Computed values

Compound; Space group; System; observed; Functional; Remark; Heat of formation [eV atom⁻¹]
rhombohedral PdSnSb2 (palladium tin antimonide); R3m, #160; -; -; LAK; doubtful: it includes the strain energy of another functional's geometry; -0.02
rhombohedral TaNbCN; R3m, #160; -; -; GGA-PBEsol; -; -0.95
WCoSi2; P4/mmm; -; -; GGA-PBE; -; -0.10
HfPt2Te6; C2/m; -; -; optB86b-vdW; doubtful: it includes the strain energy of another functional's geometry; -0.44
CaZnCd2F8; Immm; -; -; GGA-PBEsol; -; -2.61
hexagonal Ti3Al3C5 (titanium aluminum carbide); P6_3/mmc, #194; -; -; r²SCAN; -; -0.65
tetragonal CuSn3O4 (copper tin oxide); P4mm, #99; -; -; r²SCAN+rVV10; doubtful: it includes the strain energy of another functional's geometry; -1.21
tetragonal Zr-Cd compound ZrCd; P4/nmm, #129; -; -; GGA-PBE; doubtful: it includes the strain energy of another functional's geometry; -0.13
cubic BaTiO3; Pm-3m, #221; optimized from Pm-3m input geometry; BaTiO3 (α): formation enthalpy -1651.8 kJ/mol (298 K); MACE-MPA-0+D3(BJ) (machine-learned potential); -; -3.31
monoclinic Ta-Co-Ag-Cu compound Ta4Co6AgCu; Cm, #8; -; -; PET-OMat-S (machine-learned potential); -; -0.01
trigonal Al8Te2Se3S3; P3m1, #156; -; -; r²SCAN+rVV10; doubtful: it includes the strain energy of another functional's geometry; -0.76
rock-salt ZrC; -; -; formation enthalpy -48.5 kcal/mol (298 K); rSCAN; -; -1.07
orthorhombic LiSbSe2; Cmme, #67; -; -; DFT-LDA; doubtful: it includes the strain energy of another functional's geometry; -0.67
monoclinic Mg4As2BrCl; P2/m, #10; -; -; GGA-PBE; doubtful: the cell's symmetry or starting geometry may have kept it from a lower structure; -0.92
orthorhombic SiWO4; Cmmm, #65; -; -; RPBE; -; -1.94
CoPtNi2; Pmmm; -; -; SevenNet-l3i5 (machine-learned potential); -; -0.02
trigonal Pb-Sn-Bi compound PbSnBi2; P3m1, #156; -; -; DFT-LDA; doubtful: it includes the strain energy of another functional's geometry; 0.15
hexagonal La-Ni-Al compound LaNiAl; P-62m, #189; -; -; GGA-PBE; -; -0.52
orthorhombic Pb3SnTi2O9 (lead tin titanium oxide); Pmm2, #25; -; -; DFT-LDA; -; -2.36
trigonal WReS2Se2; P3m1, #156; -; -; DFT-LDA; doubtful: it includes the strain energy of another functional's geometry; -0.61
tetragonal SnSi4Ge5; I-4m2, #119; -; -; r²SCAN+rVV10; doubtful: it includes the strain energy of another functional's geometry; 0.05
hexagonal Be-Al compound BeAl; P-6m2, #187; -; -; MACE-MPA-0 (machine-learned potential); -; 0.29
orthorhombic Ca2RhO4 (calcium rhodium oxide); Cmce, #64; -; -; GGA-PBEsol; -; -2.11
orthorhombic SrPbTiSnO6; Pmm2, #25; -; -; DFT-LDA; -; -2.59